Calculated properties

Compound, Space group, System, Method, Remark, Isotropic ¹³C hyperfine coupling constant [MHz], Dipolar ¹³C hyperfine coupling constant T (A∥ = a_iso + 2T) [MHz]
C, Fd-3m, "Al on C's site next to N on C's site, charge +1, spin 1/2, about Cs symmetry, nucleus: C with 4 C at 1.49 to 1.56 Å, 1.49 Å from the atom with the most spin, mean of 2 alike", r2SCAN on HSE06 geometries, probably depends on the cell's size; in a test radical the isotropic part was over 25% off the all-electron value, -4.40, 1.85